DFT results

tetragonal Ni5AlSe2 (I4/mmm), atomically thin sheet, 3 ML by PBEsol+DMFT → maximum PM-phase persistent d-shell moment 0.088 Bohr magnetons, largest instantaneous d-shell magnetic moment 1.023 Bohr magnetons, quasiparticle mass enhancement factor m*/mb 1.383
tetragonal Nb2W (I4/mmm) by PBEsol+DMFT → maximum PM-phase persistent d-shell moment 0.098 Bohr magnetons, largest instantaneous d-shell magnetic moment 1.723 Bohr magnetons, quasiparticle mass enhancement factor m*/mb 1.065
cubic RhP3 (rhodium triphosphide) (Im-3), Fe_Rh center, 1 of 8 replaced by PBEsol+DMFT → maximum PM-phase persistent d-shell moment 0.160 Bohr magnetons, largest instantaneous d-shell magnetic moment 1.525 Bohr magnetons
ErMn2Ge2 (I4/mmm), (100) surface, 7.8 Å film by PBEsol+DMFT → maximum PM-phase persistent d-shell moment 2.988 Bohr magnetons, largest instantaneous d-shell magnetic moment 3.257 Bohr magnetons
rhombohedral MgNi3F8 (R-3m) by PBEsol+DMFT → maximum PM-phase persistent d-shell moment 1.933 Bohr magnetons, largest instantaneous d-shell magnetic moment 1.950 Bohr magnetons
tetragonal TaRu3Al2 (P4/mmm), Hf_Ta center, 1 of 4 replaced by PBEsol+DMFT → maximum PM-phase persistent d-shell moment 0.057 Bohr magnetons, largest instantaneous d-shell magnetic moment 1.444 Bohr magnetons
cubic ZrNiCu4 (F-43m) by PBEsol+DMFT → maximum PM-phase persistent d-shell moment 0.061 Bohr magnetons, largest instantaneous d-shell magnetic moment 1.000 Bohr magnetons
Ag4Mn3Te8 (R-3m) by PBEsol+DMFT → maximum PM-phase persistent d-shell moment 3.751 Bohr magnetons, largest instantaneous d-shell magnetic moment 3.884 Bohr magnetons
MoVSe2Te2 (P3m1), W substituting for Mo, 1 in 4 by PBEsol+DMFT → maximum PM-phase persistent d-shell moment 0.724 Bohr magnetons, largest instantaneous d-shell magnetic moment 1.961 Bohr magnetons
ZrCo2P2, (100) thin film, ~7 Å thick, indexed on the ordered crystal's axes by PBEsol+DMFT → maximum PM-phase persistent d-shell moment 0.187 Bohr magnetons, largest instantaneous d-shell magnetic moment 1.371 Bohr magnetons, quasiparticle mass enhancement factor m*/mb 1.317
cubic MoNi7 (Fm-3m) by PBEsol+DMFT → maximum PM-phase persistent d-shell moment 0.435 Bohr magnetons, largest instantaneous d-shell magnetic moment 1.802 Bohr magnetons
CoAg (P-3m1) by PBEsol+DMFT → maximum PM-phase persistent d-shell moment 1.037 Bohr magnetons, largest instantaneous d-shell magnetic moment 1.693 Bohr magnetons